[DFT (PBEsol)] Ni₆MgP₄ (space group No. 187): heat of formation = -0.61 eV/atom
[DFT (r2SCAN)] PbSn₃Zn₂Ba₃ (space group No. 8): heat of formation = -0.64 eV/atom
[PET-OMat-S (machine-learned potential)] W₅NbTa₃ (space group No. 44): heat of formation = -0.06 eV/atom
[SevenNet-l3i5+D3(BJ) (machine-learned potential)] Mo₅S₇SeTe₂ (space group No. 8): heat of formation = -0.81 eV/atom
[rMS-RPBEl] Rb2Te5 (space group C2/m) (remark: doubtful: it includes the strain energy of another functional's geometry): heat of formation = -0.58 eV/atom
[DFT (r2SCAN)] FeTa2S6 (space group C2/m) (remark: doubtful: it includes the strain energy of another functional's geometry): heat of formation = -0.96 eV/atom
[SCAN] Rb4RhO4 (space group C2/m) (remark: doubtful: it includes the strain energy of another functional's geometry): heat of formation = -1.34 eV/atom
[optB88-vdW] PtIr₂Co₃Ti₂ (space group No. 12): heat of formation = -0.53 eV/atom
[r2SCAN+rVV10] Bi₂Sb₄S₄Te₅ (space group No. 8), sheet, 1L: heat of formation = -0.20 eV/atom
[PET-MAD-S 1.6 (machine-learned potential)] K2Sn4SeS7 (space group P1): heat of formation = -0.78 eV/atom
[r2SCAN+SOC] TaHfN₂ (space group No. 164): heat of formation = -1.22 eV/atom
[DFT (LDA)] Sn₅Si₆Ge (space group No. 1) (remark: doubtful: it includes the strain energy of another functional's geometry): heat of formation = 0.19 eV/atom
[PET-MAD-S 1.6 (machine-learned potential)] Cd₄At₇Cl (space group No. 1): heat of formation = -0.78 eV/atom
[hybrid DFT (HSE06)] Ga₂Pt₄Ca₃ (space group No. 12) (remark: doubtful: it includes the strain energy of another functional's geometry): heat of formation = -0.98 eV/atom
[DFT (r2SCAN)] Al₆SO₂Se₆ (space group No. 44): heat of formation = -1.45 eV/atom
[DFT (r2SCAN)] Cu₁₅Ni₄Rh (space group No. 123): heat of formation = 0.04 eV/atom
[DFT (PBEsol)] HfZr4CN4 (space group Imm2): heat of formation = -1.75 eV/atom
[SCAN+rVV10] TiHf₂S₅Se (space group No. 8): heat of formation = -1.68 eV/atom
[DFT (LDA)] PtTaSe₃Te (space group No. 8) (remark: doubtful: it includes the strain energy of another functional's geometry): heat of formation = -0.46 eV/atom
[DFT (r2SCAN)] YPo (space group No. 225): heat of formation = -1.14 eV/atom
[PBEsol+D3(BJ)] Ga₃Al₅Ge₄O₂₀ (space group No. 1) (remark: doubtful: it includes the strain energy of another functional's geometry): heat of formation = -2.29 eV/atom
[mBEEF] SnGa₂Co₂ (space group No. 164) (remark: doubtful: it includes the strain energy of another functional's geometry): heat of formation = -0.16 eV/atom
[DFT (r2SCAN)] Mg5Rh4Ga2 (space group P-1): heat of formation = -0.54 eV/atom
[DFT (PBEsol)] PdSc₆Si₂ (space group No. 189): heat of formation = -0.61 eV/atom
[hybrid DFT (HSE06)] Ag16SiGe (space group C2/m) (remark: doubtful: it includes the strain energy of another functional's geometry): heat of formation = 0.07 eV/atom
[DFT (r2SCAN)] NbGe (space group P213): heat of formation = -0.39 eV/atom
[DFT (r2SCAN)] AlNi₂Mg (space group No. 123): heat of formation = -0.41 eV/atom
[DFT (PBEsol)] ZnMgCd₆S₈ (space group No. 6): heat of formation = -0.73 eV/atom
[DFT (r2SCAN)] MoTiGe (space group No. 62): heat of formation = -0.51 eV/atom
[optPBE-vdW] InNiY (space group No. 189) (remark: doubtful: it includes the strain energy of another functional's geometry): heat of formation = -0.53 eV/atom
[DFT (PBEsol)] Pt₃NiCo₂Si₆ (space group No. 6): heat of formation = -0.61 eV/atom
[DFT (PBEsol)] AlCu₂Ag₂ (space group No. 156): heat of formation = 0.03 eV/atom